formula & system & functional & remark & ²H quadrupole coupling constant C_Q [MHz] & asymmetry parameter η of the electric field gradient tensor \\
\hline
a-InGaZnO$_4$ at a low density of 5.24 g/cm³ & H atom (of a hydroxyl; nearest O at 0.967 and 2.29 Å; its O has In at 2.12 Å (which has 5 O), Zn at 2.19 Å (5 O), In at 2.32 Å (5 O)) at interstitial H (charge -1; as a hydroxyl; nearest metals Zn at 2.4 Å, In at 2.7 Å, Zn at 2.8 Å, In at 2.9 Å and In at 2.9 Å) & HSE06 on r2SCAN geometries & such values missed their lab check, which had only other elements; a learned potential made the glass; it may ionize in a larger cell; metals trap two of the electrons, and in HSE06 such forms are almost never as stable as charge +1 & 0.294 & 0.04 \\